Simulation summary

r2SCAN meta-GGA predicts that ZrCo2As2 (space group P4/nmm) has an average DOS within approximately ±0.2 eV of the Fermi level of 0.374 states/eV per atom, a near-EF spin polarization of 13.37 % and a largest local magnetic moment (spin contribution) of 0.842 μB. r2SCAN meta-GGA gives FrBrCl3 (space group P1) a calculated largest energy gap near the Fermi level of 2.745 eV and a calculated E_LUMO − E_HOMO of 2.745 eV.